Computed values

A germanium-on-silicon substitution in Mn2 Ni3 Si1 [#194] (1 in every 6 substituted) was studied in DFT-PBEsol, where its substitutional energy equals 0.8 eV.
A manganese-on-boron substitution in wurtzite BP [#186] (1 in every 36 substituted) was studied in r2SCAN+rVV10, where its substitutional energy equals 3.2 eV.
Within r2SCAN+D3(BJ), a selenium-on-tellurium substitution (site 1 of 2) in S4 Te2 W3 [#8] (1 in every 6 substituted) is found to have a substitutional energy of -0.9 eV.
Within DFT-PBEsol, a boron-on-carbon substitution in C1 Cl1 O2 Pb1 [#12] (1 in every 8 substituted) is found to have a substitutional energy of -0.5 eV.